Computed values

Crystal & Symmetry & System & Functional & Remark & Result & measured \\
\hline
hexagonal ordered Nb2BSn0.5Ge0.5 (11-20) surface & P-6m2 & 6.5 Å film & DFT-HSE06 & doubtful: it includes the strain energy of another functional's geometry & E_surf 2.65 J/m2 & - \\
PbLiCsSe2 & - & film with its surfaces parallel to the (001) planes, about 10 Å thick (on the ordered crystal's own axes), with K for the outermost Cs & DFT-r2SCAN & - & ionisation energy 4.42 eV & - \\
tetragonal BiY2O2 & I4/mmm & substitutional Re impurity at the Y site, 1 in 10 & DFT-PBEsol & - & electronic DOS in a window of about ±0.4 eV centered on the Fermi energy 0.250 states/eV per atom; spin polarisation in the vicinity of the Fermi level -16.51 %; total magnetic moment per cell 0.905 μ_B; largest local magnetic moment (spin contribution) 0.532 μ_B & - \\
orthorhombic Ag2Ni3Ca & Cmmm & - & DFT-PBEsol & - & electronic DOS in a window of about ±0.4 eV centered on the Fermi energy 1.072 states/eV per atom & - \\
cubic VKCl6 (110) surface & F-43m & 17.0 Å film & DFT-HSE06 & - & average nearest-neighbor distance 2.370 Å; film thickness t from the outermost nuclear positions 17.55 Å; minimum nearest-neighbour distance 2.170 Å & - \\
TiSnS3Se & Pm & sheet, 2 layers & HISS & doubtful: the step to a band edge, which was taken from another method's bands, may not hold here & electron affinity χ 5.47 eV & - \\
Li2O & Fm-3m & - & DFT-PBEsol & - & length of lattice vector a 4.586 Å; density 2.058 g/cm³; average nearest-neighbor distance 1.986 Å; mean interatomic distance between oxygen and its 8 nearest neighbouring atoms 1.986 Å & a = 4.628 Å (antifluorite), density 2.013 g/cm³ (given as specific gravity) \\
orthorhombic ordered Ta0.8125Nb0.1875 & Amm2 & neutral vacancy on the Ta sublattice (site 2 of 7), 32-atom cell, Nb-rich & DFT-r2SCAN & - & defect formation enthalpy ΔHf 2.92 eV & - \\
orthorhombic SnZnO3 & Pnc2 & - & DFT-PBEsol & - & computed largest gap near EF 0.843 eV; computed HOMO-LUMO gap 0.843 eV & SnZnO3 (phase not stated): band gap 3.5 eV (1e+20 carriers per cm³) \\
monoclinic Ga4In2Te3Se3 & Cm & 2D slab, 1 layer & r2SCAN+D3(BJ) & - & energy of cleavage 0.25 J/m2 & - \\
trigonal Ga2Pd2ScY & P-3m1 & - & vdW-DF3-opt1 & - & electronic DOS in a window of about ±0.2 eV centered on the Fermi energy 0.597 states/eV per atom & - \\
monoclinic SnNb2Hf (010) surface & P21/m & 5.4 Å film & DFT-PBEsol & - & electronic DOS in a window of about ±0.2 eV centered on the Fermi energy 1.204 states/eV per atom & - \\
orthorhombic GaAgSr2 & Amm2 & - & DFT-PBEsol & - & electronic DOS in a window of about ±0.4 eV centered on the Fermi energy 0.789 states/eV per atom & - \\
tetragonal Rh5Ir3 (110) surface & P4/mmm & 5.7 Å film & HISS & - & WF 5.12 eV & - \\
cubic Ir3Mn (111) surface & Pm-3m & 4.4 Å film & vdW-DF-cx & - & WF 4.76 eV & - \\
tetragonal Ru4VTa2Sc & P4/mmm & - & DFT-PBEsol & - & V/N 14.9 Å3/atom & - \\
monoclinic CoTeI & C2/m & 2D slab, 1 layer & r2SCAN+rVV10 & - & energy of cleavage 0.28 J/m2 & - \\
orthorhombic AgPdSc & Cmcm & - & r2SCAN+SOC & - & electronic DOS in a window of about ±0.2 eV centered on the Fermi energy 0.463 states/eV per atom & - \\
rhombohedral Cu3Pt4 & R3 & - & DFT-r2SCAN & - & length of lattice vector a 7.132 Å; lattice constant c 6.596 Å & - \\
Hf4S4SeTe3 & P1 & Sb substituting for Te (site 3 of 3), 1 in 6 & optB88-vdW & doubtful: it includes the strain energy of another functional's geometry & ΔE_sub 1.32 eV & - \\
monoclinic Ga3CuHf3 & C2/m & - & DFT (LDA) & - & electronic DOS in a window of about ±0.4 eV centered on the Fermi energy 0.577 states/eV per atom & - \\
MgCu2SnSe4 & I-4 & Ga substituting for Sn, 1 in 4 & DFT-r2SCAN & - & ΔE_sub -0.51 eV & - \\
tetragonal GaPdZr2 & P4/mmm & - & DFT-PBEsol & - & K0 131 GPa & - \\
orthorhombic La2OSe2 (100) surface & Cmc21 & 8.3 Å film & HISS+SOC & - & computed Eg^dir 2.954 eV & - \\
HfSnSe2Te2 & P3m1 & I substituting for Te (next to 3 Sn), 1 in 8 & DFT (LDA) & - & electronic DOS in a window of about ±0.4 eV centered on the Fermi energy 0.274 states/eV per atom & - \\
cubic Co8N (111) surface & Fm-3m & 4.1 Å film & DFT-HSE06 & doubtful: it includes the strain energy of another functional's geometry & E_surf 1.85 J/m2 & - \\
BaPdSn3 & I4mm & - & vdW-DF-cx & - & electronic DOS in a window of about ±0.2 eV centered on the Fermi energy 0.352 states/eV per atom & - \\
BaSrSiO4 & P21/m & neutral O vacancy (site 1 of 3), 28-atom cell, from the pure elements & MACE-MPA-0 (machine-learned potential) & - & defect formation enthalpy ΔHf 5.74 eV & - \\
MoNb2AlC3 & Cm & - & DFT-r2SCAN & - & V/N 11.7 Å3/atom & - \\
tetragonal NiTi2B2 & P4/mbm & substitutional Co impurity at the Ni site, 1 in 8 & DFT-r2SCAN & - & ΔE_sub -0.03 eV & - \\
monoclinic ZrSr3Ba3O8 & C2/m & - & DFT (LDA) & doubtful: it includes the strain energy of another functional's geometry & E_f -3.11 eV/atom & - \\
tetragonal Ga3FeSc4 & P4/mmm & - & PET-OMat-S (machine-learned potential) & - & V/N 18.0 Å3/atom & - \\